Calculated properties

1. AlSb [F-43m], Fe on Al's site, charge -1, 4 unpaired electrons: r²SCAN Fe-Sb bond length (4 nearest Sb atoms) 2.63 Å, stretching force constant between iron and each of its 4 nearest antimony atoms 4.7 eV/Å²